Calculated properties

Crystal  Space group  Case  Theory  Calculated electronic band gap [eV]  measured
trigonal ordered Mg0.5Zn0.5O  P3m1, No. 156  at 8 GPa  r2SCAN  2.45  Mg0.5Zn0.5O (alloy): band gap 4.5 eV (film)